{"compound": "monoclinic KFeAuI₅", "space_group": "C2/c, No. 15", "method": "r2SCAN+U+rVV10", "largest local spin moment inside an integration sphere [Bohr magnetons]": 3.79}
{"compound": "orthorhombic TiO", "space_group": "Pmm2, No. 25", "method": "r2SCAN+U", "largest local spin moment inside an integration sphere [Bohr magnetons]": 0.60}
{"compound": "hexagonal Gd₃NiAlS₇", "space_group": "P6₃, No. 173", "method": "r²SCAN", "largest local spin moment inside an integration sphere [Bohr magnetons]": 6.98, "stabilization energy of the best altermagnetic state over the best competing magnetic state [meV per magnetic atom]": -0.9}
{"compound": "monoclinic Mn₂Au₈Al", "space_group": "C2/m, No. 12", "method": "r²SCAN", "largest local spin moment inside an integration sphere [Bohr magnetons]": 4.26}